{"compound": "Pb₃Si₅", "space_group": "Pmm2, #25", "method": "PET-OMat-S (machine-learned potential)", "softest optical mode frequency at q = 0 (negative if unstable) [cm⁻¹]": 21.67}
{"compound": "FePt₂Ni", "space_group": "P4/mmm, #123", "system": "(110) in-plane biaxial strain of +3%", "method": "PBEsol", "volume per atom [Å^3/atom]": 14}